Within DFT (r2SCAN), the Ti-H pair (Ti_Al–H_i) in AlN (aluminum nitride) (overall spin moment 1 μB when the defect charge is +1, 0 μB when it is 0, metastable arrangement when it is +1) (remark: one charge is never the lowest (negative U); such energies were too low in their lab check) is found to have a vertical emission energy for radiative capture of an electron by the defect in charge state +1 of 3.00 eV and a vertical excitation energy from the VBM to the defect level, initial charge state +1 of 1.90 eV.

Interstitial Fe diffusion in cubic yttrium(III) oxide (space group Ia-3, No. 206) (path: the lowest for long-range travel, charge 0) was studied in DFT (PBEsol) (remark: a rival form or path lies close; the supercell may bias an open shell's anisotropy; not checked against measurements), where its minimum ∂Em/∂ε_biax over orientations, (001) plane, tensile strain positive equals -52 meV/%, its dE_m/dε for in-plane biaxial strain, (001) plane (ε > 0 in tension, max. over orientations) equals 14 meV/%, its min. dE_m/dε over orientations (uniaxial stress ∥ [110], tensile ε > 0) equals -51 meV/% and its maximum strain derivative of the migration barrier over orientations, uniaxial stress along [110] (tensile strain positive) equals 48 meV/%.

An O atom (bonded to 2 In and 2 Zn at 2.03 to 2.21 Å) in amorphous In-Zn oxide (In:Zn = 1:1) (defect-free, quenched sample 7) was studied in r²SCAN with semicore states (remark: such values missed their lab check; a learned potential made the glass), where its oxygen-17 quadrupolar coupling C_Q equals -3.63 MHz.

Within TASK, the oxygen vacancy with 2 added hydrogen atoms near the interface of Al2O3 on Ga-terminated GaAs(001) (0.1 Å into the amorphous Al2O3 from interface 1, the upper cation-terminated (001) face of GaAs against Al2O3) (remark: one site in one model; a metastable level in HSE06; the passivant doesn't stay bonded at the defect; includes a wider rearrangement of the stack; the same calculation in HSE06 missed its lab check) is found to have an ε(+4/+3) − E_VBM, GaAs of 0.48 eV.

The Mg-vacancy pair (Mg_Hf–V_O) in baddeleyite-type hafnium dioxide (O site with 3 Hf ligands, mean bond length 2.08 Å, net spin moment 0 μB when the charge is +2 and 1 μB when it is +1) was studied in DFT (r2SCAN) (remark: one charge is never the lowest (negative U); one vibration describes it poorly; from an extrapolated curve; such barriers missed their lab check, and real ones can be far lower), where its Eb,n (classical, CC diagram, q = +2 before capture) equals 0.06 eV and its ΔEb for e⁻ capture (Marcus), initial charge state +2 equals 0.13 eV.

The Ge-Si pair (Ge_Zr–Si_Zr) in baddeleyite (zirconium oxide) (charge -1, spin 1/2, about C1 symmetry, nucleus: O with 3 Zr at 2.12 to 2.19 Å, 2.57 Å from the atom with the most spin) was studied in hybrid DFT (HSE06) (remark: this charge is never the stable one), where its PAW-sphere p spin population of the atom equals 0.065 electrons.

Within DD-r²SCAN, Bi substituting for Ga (Bi_Ga) in GaAs (gallium(III) arsenide) (spin magnetic moments of 1 and 0 μB in charge states +1 and 0, respectively) (remark: such values missed their lab check) is found to have a PL FWHM (0 K, electron capture, initial charge +1) of 0.11 eV and a FWHM at 0 K of the luminescence from hole capture by a centre of charge 0 of 0.11 eV.

A Zn atom (bonded to 4 O; 3.27 Å from the defect) at an O vacancy holding one H (charge -1; as H on metal; the missing O was bonded to 1 Ga and 3 Zn; nearest metals Zn at 1.7 Å, Ga at 1.8 Å, Zn at 2.1 Å, Zn at 2.1 Å and Ga at 3.4 Å) in amorphous In-Ga-Zn oxide (In:Ga:Zn = 1:3:6) was studied in DFT (r2SCAN) (remark: not checked against measurements; a learned potential made the glass; it may ionize in a larger cell; metals trap two of the electrons, and in HSE06 such forms are almost never as stable as charge +1; without the cell's charged background, about 0.2 eV higher per unit of positive charge; with the core hole its sign may differ), where its Zn 1s XPS binding energy shift (initial-state approximation) referenced to the mean of all Zn sites in the defect-free film equals -0.41 eV and its initial-state Zn 1s core-level binding energy shift relative to the same atom in the defect-free structure equals -0.12 eV.

gaseous Mo(CO)5(PH3) (name: pentacarbonyl(phosphine)molybdenum) was studied in PBE0-D3(BJ)//ωB97X-D3(BJ) (remark: not checked against measurements), where its adiabatic electron affinity (AEA) with the anion as a loose complex of fragments equals 0.69 eV and its VDE of the anion (dissociated into weakly bound fragments) equals 2.13 eV.

Within DFT (r2SCAN), the C-P pair (interstitial C and P on Mo's site) in Mo (space group Im-3m) (108-site supercell, 1.76 Å apart, sharing no host neighbours, C beside 5 Mo) is found to have a change in relaxation volume upon pair formation of -2.4 Å3, a max. displacement of a matrix atom of 0.18 Å, a net Bader charge of carbon of -1.75 e, a minimum C-Mo distance of 2.06 Å, a net Bader charge of phosphorus of -0.11 e and a minimum P-Mo distance of 2.48 Å.

Al on Si's site next to a vacancy of C in 4H-SiC (space group P63mc) (in its lowest form at each charge) was studied in DD-r²SCAN (remark: not checked against measurements), where its charge-state +1 relaxation volume, Fermi level pinned to the valence band edge equals 2.1 Å3, its defect relaxation volume in charge state +1 at EF = E_CBM equals 2.5 Å3, its linear strain dependence of the formation energy under in-plane biaxial tension on (001), defect charge +1, Fermi level pinned at the valence band edge equals -102 meV/% and its strain derivative of the defect formation energy under uniaxial tension along [100], charge state +1, Fermi level at the VBM equals -41 meV/%.

Within hybrid DFT (HSE06), the As-vacancy pair (As_Ge–V_Ge) in rutile germanium oxide (charge -2, spin 1/2, about C1 symmetry, nucleus: O with 3 Ge at 1.87 to 1.92 Å, 2.65 Å from the atom with the most spin) is found to have a Fermi contact hyperfine coupling a_iso of ¹⁷O of -4.30 MHz, an A_dip(¹⁷O) (A∥ = A_iso + 2A_dip) of -3.85 MHz, a CQ(¹⁷O) of 7.63 MHz, a ηQ of 0.13, a net unpaired spin inside the atomic Voronoi polyhedron of 0.018 electrons and an integrated s spin density inside the atomic PAW sphere of 0.001 electrons.

A W interstitial defect (W_i) in alpha-aluminium oxide (spin magnetic moments of 2 and 1 μB in charge states +2 and +1, respectively) was studied in HISS (remark: such values missed their lab check), where its relaxation energy in charge state +2, from the equilibrium geometry of charge state +1 equals 1.16 eV, its dimensionless Huang–Rhys coupling constant S for the defect relaxing in charge state +2 from its charge +1 geometry equals 13, its ħΩ (charge +2, +2/+1 configuration coordinate) equals 79 meV, its relaxation energy in charge state +1, from the equilibrium geometry of charge state +2 equals 1.15 eV, its dimensionless Huang–Rhys coupling constant S for the defect relaxing in charge state +1 from its charge +2 geometry equals 13 and its ħΩ (charge +1, +2/+1 configuration coordinate) equals 78 meV.

Within DD-r²SCAN + one-dimensional multiphonon theory with HSE06 coupling, the B-Si pair (B_Si–Si_N) in β-silicon nitride (N site, CN = 3 (Si), d_avg = 1.73 Å, M = 1 μB (q = -1), 0 μB (q = -2), metastable at q = -2) (remark: one charge is never the lowest (negative U); the same atoms are lower as another defect; such values missed their lab check badly, and real capture can be far faster) is found to have an electron-capture cross section of the -1 charge state at 300 K, direct multiphonon process of 1.6e-20 cm².

An O atom (bonded to 2 In and 1 Ga at 1.81 to 2.15 Å) in amorphous In-Ga-Zn-O (In:Ga:Zn = 3:1:1) (undefected host, quenched structure no. 5) was studied in r²SCAN with semicore states (remark: such values missed their lab check; a learned potential made the glass), where its oxygen-17 quadrupolar coupling C_Q equals 5.85 MHz.

Within DFT (r2SCAN), the Sn-C pair (Sn_C–C_i) in C (carbon) (space group Fd-3m, No. 227) (charge -2, Cs symmetry, local vibrational mode: the highest of 6 found about its light atoms, mainly a stretch of C-C) (remark: the defect has a further local mode, which wasn't calculated) is found to have a harmonic vibrational frequency shift on substituting ¹³C for the defect's ¹²C of -42.1 cm⁻¹ and a harmonic isotopic shift Δν relative to ¹²C on ¹³C labeling of a single site 1.32 Å from the C of the defect of -24.5 cm⁻¹.

Within harmonic transition-state theory on RPBE//rev-vdW-DF2, the elementary step *SiCl3I → *SiCl2I + *Cl on tetragonal-phase MoSi2(110) with mixed Mo/Si termination (remark: the barrier may be too low, as DFT didn't follow the whole path) is found to have a decadic logarithm of the forward rate coefficient in s⁻¹ at 200 °C of 9.2, a decadic logarithm of the forward rate coefficient in s⁻¹ at 300 °C of 9.8, a decadic logarithm of the forward rate coefficient in s⁻¹ at 400 °C of 10.2, a log10 of the reverse rate constant in s⁻¹ at 300 °C, per site at unit coverages of 3.7 and a log10 of the fraction of gas-phase collisions with the surface that lead to reaction at 300 °C of -0.8.

Within r²SCAN on HSE06 geometries, the Y-Y pair (Y_Zr–Y_Zr) in zircon (ZrSiO4) (charge -1, spin 1/2, about Cs symmetry, nucleus: O with 1 Si at 1.61 Å, 1 Y at 2.23 Å and 1 Zr at 2.23 Å, 2.97 Å from the atom with the most spin, mean of 2 alike) (remark: in a test radical the isotropic part was over 25% off the all-electron value) is found to have a Fermi contact hyperfine coupling a_iso of ¹⁷O of -5.19 MHz and an A_dip(¹⁷O) (A∥ = A_iso + 2A_dip) of -5.83 MHz.

Ca on Ga's site next to P on N's site in wurtzite GaN (space group P63mc) (net spin 0 μB at charge +3 and 1 μB at charge +2, in a metastable form at charge +2) was studied in HISS (remark: it has rearranged away from the named sites; one charge is never the lowest (negative U); the same atoms are lower as another defect; a lower electronic state was found; the carrier changes its orbital on the way; one vibration describes it poorly; such barriers missed their lab check, and real ones can be far lower), where its ΔEb for e⁻ capture (Marcus), initial charge state +3 equals 0.06 eV, its classical activation energy for hole capture at charge +2, from the CC diagram equals 0.72 eV and its Marcus activation energy for hole capture by the defect in charge state +2 equals 0.12 eV.

The In vacancy at the P-core 90° Shockley partial in InP (indium(III) phosphide) (space group F-43m, No. 216) (Burgers vector 1/6⟨112⟩, line along ⟨110⟩, glide plane (111), core structure: glide set, with the double-period reconstruction, one defect per 16.7 Å of line) was studied in DFT (r2SCAN) (remark: not checked against measurements; includes the potential of a charged line, which depends on the cell; a neighbour fills the vacancy at the core or in the bulk), where its (-1/-3) transition level above the bulk valence band maximum for the defect at the dislocation core equals 0.94 eV.

SiH3F* → SiH3* + F* on Si-terminated ZrSi2(021) (c < a < b) was studied in RPBE//rev-vdW-DF2 (remark: not checked against measurements), where its reaction energy at infinite separation of the adsorbed species equals -0.85 eV.

Within CCSD(T)//ωB97X-D3(BJ), the gas-phase dissociative electron attachment e⁻ + InMe(OSiMe3) → In(OSiMe3)⁻ + CH3 (remark: not checked against measurements) is found to have a thermochemical threshold at 0 K of 0.24 eV.

aluminum and hydrogen co-doped monoclinic ZrO2 (P21/c) with cation-site and anion-site dopant fractions of 6.25% and 3.12% respectively (zero external stress, random alloy modelled by one Zr30Al2O62H2 SQS) was studied in DFT (PBEsol) (remark: not checked against measurements), where its energy relative to the polar o-phase (Pca2_1) equals -39.8 meV per formula unit.

An O atom (neighbours Ga at 1.86 Å (which has 4 O), In at 2.05 Å (5 O), Ga at 2.23 Å (5 O)) in amorphous In-Ga-Zn-O (In:Ga:Zn = 2:3:1) (undefected host, quenched structure no. 6) was studied in r²SCAN ΔSCF (remark: not checked against measurements; a learned potential made the glass), where its ΔBE(O 1s) relative to the O mean in the defect-free film equals 0.12 eV.

the reaction SiH2Cl2* → SiHCl2* + H* on Si-terminated PtSi(011) (axes b < a < c) precovered with 3.8 CH2CHCH2 per nm² (1.58 nm² of surface per periodic cell) was studied in rev-vdW-DF2, where its length of the breaking Si-H bond in the transition state equals 1.63 Å, its absolute value of the transition-state imaginary frequency, frozen slab equals 92 cm⁻¹, its net adsorbate charge at the transition state from Bader analysis equals -0.02 e and its E_ZPE(TS) − E_ZPE(IS) equals -0.04 eV.

Within LAK on r²SCAN geometries, an O atom (bonded to 3 Ga at 1.85 to 1.94 Å) in amorphous In-Ga oxide (In:Ga = 1:5) (defect-free, quenched sample 6) (remark: such values missed their lab check; a learned potential made the glass) is found to have an oxygen-17 quadrupolar coupling C_Q of 6.06 MHz.

The Li-N pair (Li_Mg–N_O) in MgO (magnesia) (charge -1, spin 1/2, about C4v symmetry, nucleus: Mg with 5 O at 2.08 to 2.15 Å and 1 N at 2.10 Å, 2.1 Å from the atom with the most spin, mean of 4 alike) was studied in r²SCAN on HSE06 geometries, where its ²⁵Mg quadrupolar coupling constant CQ equals -6.07 MHz and its net unpaired spin inside the atomic Voronoi polyhedron equals -0.003 electrons.

Within r²SCAN+rVV10, a neutral Bi atom on Si's site in clean 2-layer Ge/Si(001)-2×1 (cell cross-section 2.36 nm² parallel to the surface) (remark: this method missed its lab check; includes a rearrangement of the surface; may include the trapping of the dopant's carrier; the reference's carrier lies at the surface, so it depends on that one's depth) is found to have a ΔE_seg (L9 → L3, sub-dimer-row site), <0 favourable of -0.59 eV.

SiHCl3* → SiHCl2* + Cl* on Ni/Si-terminated NiSi(111) with 8.6 preadsorbed CO per nm² (1.16 nm² of surface per periodic cell) was studied in harmonic transition-state theory on RPBE//rev-vdW-DF2 (remark: the surface itself rearranges; the layer rearranges into a higher form than its reference, and a lower one may exist; the barrier may be too high, as the path starts above the reactants' lowest state; further bonds break past the saddle), where its log10 of the reverse rate constant in s⁻¹ at 300 °C, per site at unit coverages equals -7.6.

Within DFT (r2SCAN), a Ga atom (bonded to 5 O; 3.31 Å from the defect) at interstitial H (charge -1; as H on metal; nearest metals In at 1.8 Å, Ga at 2.4 Å, Ga at 2.9 Å, In at 2.9 Å and Zn at 3.0 Å) in amorphous In-Ga-Zn-O (In:Ga:Zn = 3:2:1) (remark: not checked against measurements; a learned potential made the glass; usually not the lowest form at this charge; without the cell's charged background, about 0.2 eV higher per unit of positive charge; with the core hole its sign may differ) is found to have a Ga 1s XPS binding energy shift (initial-state approximation) referenced to the mean of all Ga sites in the defect-free film of -0.40 eV and an initial-state Ga 1s core-level binding energy shift relative to the same atom in the defect-free structure of 0.04 eV.

the protonolysis reaction In(CH3)3 + (CH3)3CNH2 → In((CH3)3CNH)(CH3)2 + CH4 in the gas phase was studied in ωB97M-V//ωB97X-D3(BJ), where its heat of reaction ΔH at 298 K equals -46.2 kJ mol⁻¹, its reaction free energy ΔG at 100 °C and 1 bar equals -30.9 kJ mol⁻¹, its reaction free energy ΔG at 200 °C and 1 bar equals -26.5 kJ mol⁻¹, its reaction free energy ΔG at 300 °C and 1 bar equals -22.0 kJ mol⁻¹ and its reaction free energy ΔG at 400 °C and 1 bar equals -17.5 kJ mol⁻¹.

Within r²SCAN-D4/SMD//B3LYP-D4, the cleavage of the Si–O bond of SiH3-OH by F⁻ in water (3 extra explicit H2O, [etchant] = 1 M, associative pathway) (remark: this method missed its lab check) is found to have a Gibbs energy ΔG of the post-reactive complex relative to the reactants at infinite separation (25 °C) of 76.8 kJ mol⁻¹.